{"formula": "rhombohedral CaCdO2", "sg": "R-3m", "xc": "r2SCAN+rVV10", "volume [Å³ per atom]": 13.2}
{"formula": "trigonal BiTi2O6", "sg": "P-31m", "xc": "r²SCAN", "volume [Å³ per atom]": 11.9}
{"formula": "rock-salt ZrC", "sg": "Fm-3m", "case": "(100) surface, slab: large", "xc": "RPBE", "adsorption energy of F by RPBE [eV]": -0.598}
{"formula": "In2BiAs", "sg": "I-42d", "xc": "GGA-PBEsol", "density [g/cm³]": 6.53, "energy above competing phases [meV/atom]": 50, "states at Fermi level [per eV per atom]": 0.01}
{"formula": "rhombohedral Sc3Fe7B2(0001) surface", "sg": "R-3m", "xc": "r²SCAN", "work function [eV]": 3.08}
{"formula": "monoclinic Ca2LaRuO6", "sg": "Pc", "xc": "r²SCAN", "largest atomic moment [μB]": 1.60, "magnetisation [T]": 0.00, "lead of parallel spins over the best other order [meV per magnetic atom]": -15}
{"formula": "rhombohedral LiCa3OsO6", "sg": "R-3c", "xc": "r²SCAN", "magnetic moment [μB per atom]": 0.00}
{"formula": "rhombohedral Y3ScO6", "sg": "R-3", "xc": "r²SCAN", "volume [Å³ per atom]": 14.1}